Formula & Case & Theory & Remark & Isotropic part of the ¹⁷O hyperfine tensor [MHz] & Electron–nuclear dipolar coupling constant T for ¹⁷O (A∥ = A_iso + 2T) [MHz] \\
\hline
m-HfO2 & Ta_Hf-N_i associate, charge -3, spin 1/2, about C1 symmetry, nucleus: O with 3 Hf at 2.04 to 2.19 Å, part of the defect, 3.21 Å from the atom with the most spin & r2SCAN on HSE06 geometries & in a test radical the isotropic part was over 25% off the all-electron value & -11.5 & -4.80 \\